monoclinic K2Cu3PdF12 (space group C2, No. 5) by r²SCAN+U → largest sphere-integrated spin magnetic moment 0.80 μB
monoclinic Cs2CaPaS4 (space group P2/m, No. 10) by r²SCAN+rVV10 → largest sphere-integrated spin magnetic moment 0.92 μB
monoclinic CuZnGe2O6 (space group C2/c, No. 15) by r²SCAN+U → largest sphere-integrated spin magnetic moment 0.74 μB
monoclinic ScZrMnSi2 (space group C2/m, No. 12) by r²SCAN → largest sphere-integrated spin magnetic moment 2.98 μB